DFT results

Formula	Space group	Case	Functional	Result
TiMoCu	P4/nmm	(100) surface, 4.7 Å film	r2SCAN	average distance from each atom to its closest neighbor 2.480 Å; height difference between the highest and lowest nuclei in the film 3.118 Å; smallest interatomic separation 2.300 Å
ScSe2	P-1	free-standing 2D crystal, layer count 3	HSE06+D3	average distance from each atom to its closest neighbor 2.547 Å; z_max − z_min of the atomic positions 14.46 Å; average interlayer distance d 5.622 Å
NbSn2	I4/mmm	(100) surface, 9.1 Å film	r2SCAN	average distance from each atom to its closest neighbor 2.922 Å; height difference between the highest and lowest nuclei in the film 7.498 Å; smallest interatomic separation 2.837 Å
Cs2NbSeCl5	I4mm	(100) surface, 10.9 Å film	HSE06	average distance from each atom to its closest neighbor 2.669 Å; height difference between the highest and lowest nuclei in the film 10.81 Å; smallest interatomic separation 2.310 Å